DFT results

When Nb3CN2 (space group Immm, no. 71) is calculated with DFT-r2SCAN, the maximum distance from N to its first-shell neighbors is 2.286 Å.

We ran rev-vdW-DF2 on nitrogen (space group Immm, no. 71) and found that its maximum distance from N to its first-shell neighbors is 1.111 Å.